First-principles data

We ran r2SCAN+D3(BJ) on SrMgS₂O₈ (P3̄m1, no. 164) (on the lattice of CaMgS2O8) and found that its calculated E_gap is 6.94 eV. When Y₂PdRh (P4/mmm, no. 123) is calculated with rev-vdW-DF2, the density of electronic states g(E) within roughly 0.2 eV on either side of the Fermi level is 0.619 states/eV per atom and the avg. Fermi velocity vF is 5.138 10⁵ m/s. We ran PBEsol on NaAgCaPbCl₆ (R3, no. 146) and found that its static εr is 9.8. We ran LDA+SOC on BeZnSe₂ (P4̄m2, no. 115) (-1% uniaxial strain along [001]) and found that its calculated min. direct gap is 2.076 eV.